Calculated properties

- Ca4PI5 in C2/m: DFT-r2SCAN E_f -1.9 eV/atom
- Sn2TiSe6 in C2/m: DFT-HSE06 (remark: doubtful: it includes the strain energy of another functional's geometry) E_f -0.6 eV/atom